Calculated properties

Calculations on the vapor-phase ligand metathesis of TiBr4 with AlH(CH3)2 giving TiHBr3 and Al(CH3)2Br with collision-limit rate theory on r²SCAN-D4//ωB97X-D3(BJ) (remark: not checked against measurements; no saddle was found, and the real rate may be far lower) yield a log10 of an upper bound on the rate constant in cm³ molecule⁻¹ s⁻¹ (100 °C, high-pressure limit) of -10.6, a log10 of an upper bound on the rate constant in cm³ molecule⁻¹ s⁻¹ (200 °C, high-pressure limit) of -10.1, a log10 of an upper bound on the rate constant in cm³ molecule⁻¹ s⁻¹ (300 °C, high-pressure limit) of -9.9 and a log10 of an upper bound on the rate constant in cm³ molecule⁻¹ s⁻¹ (400 °C, high-pressure limit) of -9.7.
Calculations on the homogeneous gas reaction AlCl3 + SiF2 → Al(SiClF2)Cl2 (bond insertion) with collision theory for hard spheres 5 Å across (remark: not checked against measurements; no saddle was found, and the real rate may be far lower; may be far slower at low pressure) yield a log10 of an upper bound on the rate constant in cm³ molecule⁻¹ s⁻¹ (100 °C, high-pressure limit) of -9.5, a log10 of an upper bound on the rate constant in cm³ molecule⁻¹ s⁻¹ (200 °C, high-pressure limit) of -9.4, a log10 of an upper bound on the rate constant in cm³ molecule⁻¹ s⁻¹ (300 °C, high-pressure limit) of -9.4 and a log10 of an upper bound on the rate constant in cm³ molecule⁻¹ s⁻¹ (400 °C, high-pressure limit) of -9.4.
With collision-limit rate theory on PBE0-D3(BJ)//ωB97X-D3(BJ), we obtain for the gas-phase ligand exchange NbF5 + Zn(C2H5)2 → Nb(C2H5)F4 + Zn(C2H5)F (remark: not checked against measurements; no saddle was found, and the real rate may be far lower) a log10 of an upper bound on the rate constant in cm³ molecule⁻¹ s⁻¹ (100 °C, high-pressure limit) of -13.6, a log10 of an upper bound on the rate constant in cm³ molecule⁻¹ s⁻¹ (200 °C, high-pressure limit) of -12.6, a log10 of an upper bound on the rate constant in cm³ molecule⁻¹ s⁻¹ (300 °C, high-pressure limit) of -11.9 and a log10 of an upper bound on the rate constant in cm³ molecule⁻¹ s⁻¹ (400 °C, high-pressure limit) of -11.5.
With collision theory for hard spheres 5 Å across, we obtain for the gas-phase oxidative addition Rh(hfac)(CO) + SiH4 → RhH(SiH3)(hfac)(CO) (hfac: hexafluoroacetylacetonate) (remark: not checked against measurements; no saddle was found, and the real rate may be far lower; may be far slower at low pressure) a log10 of an upper bound on the rate constant in cm³ molecule⁻¹ s⁻¹ (100 °C, high-pressure limit) of -9.4, a log10 of an upper bound on the rate constant in cm³ molecule⁻¹ s⁻¹ (200 °C, high-pressure limit) of -9.3, a log10 of an upper bound on the rate constant in cm³ molecule⁻¹ s⁻¹ (300 °C, high-pressure limit) of -9.3 and a log10 of an upper bound on the rate constant in cm³ molecule⁻¹ s⁻¹ (400 °C, high-pressure limit) of -9.3.